Calculated properties

Q: What does LAK on r²SCAN geometries give for a Ga atom (bonded to 6 O; 3.70 Å from the defect) at an O vacancy with one H 2.0 Å away (charge -1; as H on metal; the missing O was bonded to 3 Ga; the metals nearest to the vacant site are Ga at 1.2 Å, Ga at 1.5 Å, Ga at 2.9 Å, Ga at 3.3 Å and Ga at 3.5 Å) in a-GaZnO (Ga:Zn = 5:1) (remark: such values missed their lab check; a learned potential made the glass; metals trap two of the electrons; includes a lasting rearrangement of the glass)?
A: The C_Q (e²qQ/h) of ⁷¹Ga is -18.9 MHz.

Task: estimate the rev-vdW-DF2 result for Ni(CH₂CHCH₂)₂* → Ni(CH₂CHCH₂)(CH₂CHCH)* + H* on the Ni-terminated (100) surface of δ-Ni₂Si (b < a < c setting) with 6.7 CH₃/nm² preadsorbed (slab area 1.05 × 10⁻¹⁴ cm² per cell) (remark: this method missed its lab check on clean surfaces' barriers; the surface itself rearranges; the layer rearranges into a higher form than its reference, and a lower one may exist; getting through the layer probably has a higher barrier).
Answer: reaction barrier measured from the adsorbed reactant 0.88 eV and transition-state energy relative to the gas-phase reactant 0.40 eV